amorphous HfO2 with 6.7 OH per nm², reaction O-[C4H12NSi]* + Hf(NMe2)4 → O-Hf(NMe2)3* + [C4H12NSi]NMe2 (Hf(NMe2)4 = tetrakis(dimethylamido)hafnium) at a full inhibitor layer of bis(dimethylamino)dimethylsilane (bound by SiMe2(NMe2)2 + H* → SiC4H12N* + C2H7N; 1.7 per nm²), 1.19 nm² cell, gas at 10 Pa by transition-state theory on optB88-vdW//r2SCAN+rVV10 (remark: not checked against measurements; a higher saddle may lie on the way; an unconfirmed saddle; one patch of a glass that a learned potential made; other bonds change too; with estimated vibrations) => base-10 logarithm of the unimolecular rate constant from the adsorbed state in s⁻¹ at 250 °C -8.3
W(110) with a (2×1) overlayer of 0.5 ML O in threefold hollow sites, reaction [C6H6N]* + Hf(NMe2)4 → NMe2* + [C6H6N]Hf(NMe2)3 (Hf(NMe2)4 = tetrakis(dimethylamido)hafnium) at a full inhibitor layer of aniline (bound by aniline → C6H6N* + ½ H2; 3.5 per nm²), less one molecule per cell,, at a gas pressure of 10 Pa, in a 1.70 nm² simulation cell by transition-state theory on r2SCAN+rVV10 (remark: not checked against measurements; from a constrained structure, not a true saddle; the separated products may be too high; with estimated vibrations) => log10 of the net rate per site in s⁻¹ at 150 °C, for this reaction in the absence of competing ones -18.7, log10 of the net rate per site in s⁻¹ at 250 °C, for this reaction in the absence of competing ones -16.5, log10 of the net rate per site in s⁻¹ at 350 °C, for this reaction in the absence of competing ones -15.0